Calculated properties

## amorphous multicomponent oxide with In, Ga and Zn cations in a mole ratio of 2:1:3, Zn atom (with a share of the trapped electrons; neighbours O at 1.94, 1.97 and 2.35 Å; nearest metal Ga at 2.39 Å; 3.24 Å from the defect) at an O vacancy holding one H (charge -1; as H on metal; the missing O was bonded to 1 In and 3 Zn; nearest metals Zn at 2.0 Å, Zn at 2.2 Å, In at 2.2 Å, Zn at 2.4 Å and Zn at 3.2 Å)
r2SCAN meta-GGA results
remark: such values missed their lab check; a learned potential made the glass; it may ionize in a larger cell; metals trap two of the electrons, and in HSE06 such forms are almost never as stable as charge +1
⁶⁷Zn quadrupolar coupling constant C_Q: 28.0 MHz
asymmetry parameter of the nuclear quadrupole interaction: 0.59

## MgZnO2 (Pmc21) with Sb on 12.5% of the Mg sites (2.6×10²¹ cm⁻³), ordered alloy, periodic array of neutral dopants, at the undoped r2SCAN lattice, site symmetry m, no spin-orbit coupling
HSE06 on r2SCAN geometries results
remark: not checked against measurements; the host is distorted throughout the cell; another form is close in energy, and other methods may prefer it; the conduction band edge is ill-defined
doping-induced energy shift of the lowest sublevel of the split minority-spin conduction band minimum: -3.086 eV
spectral weight, lowest split CBM level (minority spin): 24 %
shift due to doping of the second-lowest minority-spin level arising from the splitting of the conduction band minimum (CBM): 0.744 eV
CBM spectral weight in the second lowest of its split levels (minority spin): 70 %

## Rh(CH3C(O)CHC(CH2)O)(acac)2 adsorbed on Rh(100), acac: acetylacetonate
rev-vdW-DF2 results
d_min(Rh_ads-Rh_surf): 2.49 Å
shortest adsorbate-to-substrate C–Rh bond distance: 2.12 Å
shortest adsorbate-to-substrate O–Rh bond distance: 2.01 Å
r_max(C–C), adsorbate-internal bonds: 1.52 Å
largest Rh-O bond length inside the adsorbate: 2.16 Å
largest C-O bond length inside the adsorbate: 1.37 Å

## Al₃Ni (Pnma, orthorhombic), Fe3C-type structure (c < a < b), uniaxial tension along [100]
r2SCAN meta-GGA results
ρv² of the slowest elastic wave at 10% elongation: 17.0 GPa

## wurtzite AlN (P6₃mc, hexagonal), Mn_Al, charge +1, spin 3/2, about Cs symmetry, nucleus: Al with 4 N at 1.87 to 1.95 Å, 3.08 Å from the atom with the most spin
r2SCAN on HSE06 geometries results
²⁷Al quadrupolar coupling constant: 7.22 MHz
net spin within the atom's Voronoi cell: 0.005 electrons

## Al (Fm-3m), Sb migration by the vacancy mechanism, on Al's site, paired with a vacancy of Al
r2SCAN meta-GGA results
magnetic moment of Sb in the lowest-energy state: 0 μB
relaxation volume in the lowest-energy state: 7.3 Å^3
shortest Sb–Al interatomic distance in the most stable configuration: 2.83 Å

## hexagonal GaN, (Li_Ga–Sc_Ga) defect complex, charge -2, atom: Sc with 4 N at 1.98 to 2.12 Å, part of the defect
r2SCAN meta-GGA results
Sc Bader charge q (ground state): 1.86 e

## diamond cubic Si (Fd3̄m, cubic), Ir_Si, total magnetic moment 1 μB for q = 0 and 0 μB for q = -1
HISS results
remark: this method missed its lab check
(0/−) thermodynamic transition level above the valence band edge: 1.12 eV
(0/−) thermodynamic transition level below the conduction band edge: 0.30 eV
expt.: Si (Fd-3m): defect level below the conduction band = 0.24 eV (for Ir, acceptor, substitutional, DLTS)

## 4H-SiC (P63mc), Mg on Si's site next to P on C's site, 4H polytype, charge -1, on the C site with 4 Si at 1.89 Å and the Si site with 4 C at 1.88 to 1.89 Å, atom: Mg with 4 C at 2.04 to 2.58 Å and 1 P at 2.32 Å, part of the defect
HSE06 ΔSCF on r2SCAN geometries results
remark: such values missed their lab check, which had only other elements; the frozen core may make Mg's shifts 10 to 20% too large
Mg 2p XPS chemical shift vs. Mg on the Si site (q = -2): 0.54 eV

## HfO2 (Pca21), Sc on Hf's site next to Sr on Hf's site, in its lowest form at each charge
HSE06 hybrid DFT results
remark: not checked against measurements
lowest principal value of the force dipole tensor at defect charge q = -1, Fermi level at the top of the valence band (positive when it dilates the crystal): 13.9 eV
intermediate principal value of the elastic dipole tensor (positive = expansive) for charge state -1, Fermi level at the VBM: 19.4 eV
elastic dipole tensor, max. principal value (q = -1, EF at VBM, > 0 for expansion): 25.1 eV

## reaction (EtCp)* → cyclo[C(CHCH3)CHCHCHCH]* + H* on Al-terminated Ni2Al3(10-11)
harmonic transition-state theory on optB88-vdW//rev-vdW-DF2 results
remark: the same calculation in rev-vdW-DF2 missed its lab check on barriers
lg(k_fwd/s⁻¹) at 200 °C: 3.6
lg(k_fwd/s⁻¹) at 300 °C: 5.3
lg(k_fwd/s⁻¹) at 400 °C: 6.5
lg(k_rev/s⁻¹) at 300 °C, site-normalised, unit coverages: 1.2

## ordered Hf₀.₅Zr₀.₅O₂ (Pc, monoclinic), (Si_Hf–V_Hf) defect complex, C1-symmetric defect in the -4 charge state, polar orthorhombic host with alternating hafnium and zirconium (001) planes
HSE06 at r2SCAN's lattice results
length of the shortest Si–O bond at the defect center: 1.582 Å

## reaction Pt(CH3)3(Cp)* → Pt(CH3)3* + (Cp)* on Pt(111)
RPBE//rev-vdW-DF2 results
remark: only an estimate, as no saddle converged; the reactant is unbound in this method, so this means little
forward barrier Ea,fwd, referenced to the adsorbed reactant: 0.92 eV

## amorphous In-Ga-Zn oxide (In:Ga:Zn = 2:1:1), O atom (bonded to 3 In; 3.39 Å from the defect) at an O vacancy holding one H (charge -1; as H on metal; the missing O was bonded to 1 In, 1 Ga and 1 Zn; nearest metals Ga at 1.5 Å, In at 1.8 Å, Zn at 2.1 Å, In at 3.6 Å and In at 3.6 Å)
LAK on r2SCAN geometries results
remark: such values missed their lab check; a learned potential made the glass; it may ionize in a larger cell; metals trap two of the electrons, and in HSE06 such forms are almost never as stable as charge +1
¹⁷O quadrupole coupling C_Q (eQV_zz/h): 5.18 MHz

## O vacancy near the amorphous La₂O₃/amorphous HfO₂ interface, 0.5 Å into the amorphous La2O3 from interface 1, total charge 0, reaction: the O vacancy + H2 → 2 H on its cations
r2SCAN meta-GGA results
remark: one path at one site in one model; the start was held apart, and is no minimum; the H2 is bound to the site; not checked against measurements
energy of the final state relative to the initial state: -2.39 eV

## clean (110) surface of molybdenum, band of the skeletal bend at CH bonded to two C and two Mo (mixed with the Mo-C stretch of CH bonded to two C and Mo; the lower in wavenumber of 2 such; 2 modes per cell) at the reacting site after the step aniline → NHPh* + H* (aniline dissociates at a bond to H), in-plane cell area of 1.1 nm²
r2SCAN+rVV10 results
remark: not checked against measurements; the product may have lower forms
IIR per cell (E ⊥ surface): 0.0 km/mol

## hydroxylated wurtzite ZnO(10-10), with 3.0 terminal OH, 3.0 bridging OH and 3.0 H2O per nm², Cl atom (bonded to Zn of the surface; accepting 2 H bonds from O) of reacted SiMe3Cl (split into C3H10OSi (with OH from the slab, with no bond to the surface) and Cl (on Zn)), coverage 0.75 per nm²
HSE06 ΔSCF on r2SCAN+rVV10 geometries results
remark: its lab check passed, but had no case like this; other products may be lower
Cl 2p3/2 binding energy (referenced to the vacuum level of the adsorbate-free surface, calibrated to one measured line): 203.45 eV

## MgO (Fm3̄m, cubic), (Ga_Mg–Sc_Mg) defect complex, charge -1, spin 1/2, about C2v symmetry, nucleus: Sc with 6 O at 2.15 to 2.32 Å, part of the defect and with the most spin
HSE06 hybrid DFT results
remark: transition-metal guests' couplings missed their lab check; the orbital term is left out, and may be large
scandium-45 isotropic hyperfine constant: -94.6 MHz
⁴⁵Sc dipolar hyperfine coupling constant T (A∥ = a_iso + 2T): -35.5 MHz

## the gas-phase oxidative addition Rh(EtCp)(CO) + SiH2Cl2 → RhH(SiHCl2)(EtCp)(CO)
ωB97X-D3(BJ) results
Hirshfeld charge of the rhodium atom in the product: 0.24 e

## monoclinic ZrO2 (P21/c), Sr on Zr's site, net spin 2 μB at charge +2 and 1 μB at charge +1, in a metastable form at charge +1
HSE06 hybrid DFT results
remark: the same atoms are lower as another defect
ΔQ in the one-dimensional configuration coordinate diagram (+2/+1): 2.66 amu^½ Å
peak atomic displacement for the +2/+1 charge-state pair: 0.21 Å

## gas-phase dissociation MgCp(tBu) → Mg(tBu) + Cp
PBE0-D3(BJ)//ωB97X-D3(BJ) results
remark: not checked against measurements
bond dissociation energy at 0 K: 3.40 eV

## amorphous ternary oxide containing gallium and zinc in a mole ratio of 5 to 1, Ga atom (bonded to 5 O; to 4 O without the defect; 3.33 Å from the defect) at interstitial H (charge -1; as a hydroxyl; nearest metals Zn at 2.5 Å, Ga at 2.5 Å, Ga at 2.5 Å, Ga at 2.6 Å and Ga at 2.8 Å)
LAK on r2SCAN geometries results
remark: such values missed their lab check; a learned potential made the glass; metals trap two of the electrons; includes a lasting rearrangement of the glass
⁷¹Ga quadrupolar coupling constant C_Q: 8.6 MHz

## GaN (P63mc) with As on 6.25% of the N sites (2.7×10²¹ cm⁻³), periodic array of neutral dopants, at the undoped r2SCAN lattice, no spin-orbit coupling
LAK on r2SCAN geometries results
remark: not checked against measurements
conduction-band shift ΔEc relative to the undoped crystal, aligned at the host cores: 0.031 eV
spectral weight PKm(k) of the conduction band edge state: 86 %
fraction of the conduction band edge state on arsenic: 0.9 %

## ordered Ga₀.₇₅Al₀.₂₅P (P4̄3m, cubic), Ag_Ga, atomically ordered alloy
DD-RSH-CAM results
remark: less sure for a partly filled d or f shell
(+/0) thermodynamic transition level above the valence band edge: 0.14 eV
(+/0) thermodynamic transition level below the conduction band edge: 2.24 eV
(0/−) thermodynamic transition level above the valence band edge: 0.67 eV
(0/−) thermodynamic transition level below the conduction band edge: 1.71 eV
(−/2−) thermodynamic transition level above the valence band edge: 1.07 eV
(−/2−) thermodynamic transition level below the conduction band edge: 1.30 eV

## carbon interstitial (C_i) in the vicinity of the SiO₂–4H-SiC(11̄00) interface, in a-SiO₂, 1.2 Å from interface 2, nearest neighbours 1 C + 3 Si (q = +2) and 4 Si (q = -2)
HSE06 hybrid DFT results
remark: one site in one model; one charge is only metastable; includes a wider rearrangement of the stack; the defect moves or rebonds away from this site; this method missed its lab check; includes rebonding
optical charge-transition level from charge -2 to -1, relative to the 4H-SiC VBM: 1.98 eV
E(q = -1, geometry of q = -2) − E(q = -1, relaxed geometry): 1.19 eV
ΔQ = (Σ mi ΔR_i²)^½ between charge states -1 and -2: 4.8 amu^½ Å

## amorphous multicomponent oxide with In, Ga and Zn cations in a mole ratio of 2:1:2, In atom (with a share of the trapped electrons; neighbours O at 2.12, 2.22 and 2.29 Å; nearest metal Ga at 2.73 Å; 1.62 Å from the defect) at an O vacancy holding one H (charge -1; as H on metal; the missing O was bonded to 2 In and 1 Ga; nearest metals Ga at 1.6 Å, In at 1.6 Å, In at 2.8 Å, Ga at 3.2 Å and Zn at 3.5 Å)
r2SCAN meta-GGA results
remark: not checked against measurements; a learned potential made the glass; it may ionize in a larger cell; metals trap two of the electrons, and in HSE06 such forms are almost never as stable as charge +1; without the cell's charged background, about 0.2 eV higher per unit of positive charge; with the core hole its sign may differ
In 1s binding energy shift in the initial-state approximation, relative to the In mean in the pristine film: 0.26 eV
In 1s BE shift (initial state only, same atom, defective minus pristine): -0.05 eV

## HfF₄(100), ligand transfer F* + BF2Cl → Cl* + BF3, which hands Cl to a top Hf atom (originally bonded to 6 F), surface area of 1.52 nm² per cell
r2SCAN+rVV10 results
QTAIM charge of the reacting Hf atom in the transition state: 2.87 e
QTAIM charge of the reacting F atom in the transition state: -0.85 e
QTAIM charge of the reacting B atom in the transition state: 2.48 e
QTAIM charge of the reacting Cl atom in the transition state: -0.59 e

## fcc Cu Σ13 (431)[1̄11] symmetric tilt grain boundary containing Ta, Γ = 1/0.98 atoms/nm²
r2SCAN meta-GGA results
remark: this method missed its lab check
segregation energy at the most stable site, relative to a substitutional site in bulk Cu (negative = favorable segregation): -0.81 eV

## dissociation of adsorbed IrCl₃ into adsorbed IrCl₂ and Cl on Zn-precovered Ir(111) (15.5 Zn atoms per nm²), in-plane cell area 1.03 nm²
harmonic transition-state theory on rev-vdW-DF2 results
remark: this method missed its lab check on clean surfaces' barriers; it may split as it lands; may be too fast, as any rise to the separated fragments isn't counted
lg(k_fwd/s⁻¹) at 200 °C: 11.1
lg(k_fwd/s⁻¹) at 300 °C: 11.4
lg(k_fwd/s⁻¹) at 400 °C: 11.6

## amorphous multicomponent oxide with In, Ga and Zn cations in a mole ratio of 2:3:1, Ga atom (neighbours O at 1.81, 1.85 and 1.92 Å; nearest metal Zn at 3.00 Å; 2.37 Å from the defect) with the most spin in its sphere at an O vacancy holding one H (charge 0; as H on metal; the missing O was bonded to 1 In and 2 Ga; nearest metals Ga at 1.7 Å, In at 2.2 Å, Ga at 2.4 Å, Ga at 3.4 Å and Ga at 3.8 Å)
HSE06 on r2SCAN geometries results
remark: a learned potential made the glass; this form is never the stable one in HSE06
site-projected s spin magnetisation (PAW sphere): 0.089 electrons
spin-up minus spin-down p occupancy of the atom's PAW sphere: 0.099 electrons
d-orbital spin population in the atom's PAW sphere: 0.013 electrons

## CH2CH(CH2)NC(CH2)NC(CH2)CH2 adsorbed on Ni/Si-terminated NiSi(010) (axes b < a < c)
rev-vdW-DF2 results
remark: this method missed its lab check
energy of formation from CH₄(g), NH₃(g) and H₂(g): 6.22 eV

## gas-phase reaction HfCp2Cl2 + cyclo[CH2SiH2CH2SiH2] → Hf(CH2SiH2CH2SiH2(cyclo[CHCHCHCHCH]))CpCl2, second reactant: a molecular model of a carbosilane ring of two Si; surface modeled: a low-k organosilicate
transition-state theory with Eckart tunneling on r2SCAN-D4//ωB97X-D3(BJ) results
remark: not checked against measurements; another of the model's groups binds in the highest saddle, which may lie too low
base-10 logarithm of the limiting high-pressure rate constant k∞ in cm³ molecule⁻¹ s⁻¹ at 100 °C: -44.3
base-10 logarithm of the limiting high-pressure rate constant k∞ in cm³ molecule⁻¹ s⁻¹ at 200 °C: -38.3
base-10 logarithm of the limiting high-pressure rate constant k∞ in cm³ molecule⁻¹ s⁻¹ at 300 °C: -34.4
base-10 logarithm of the limiting high-pressure rate constant k∞ in cm³ molecule⁻¹ s⁻¹ at 400 °C: -31.6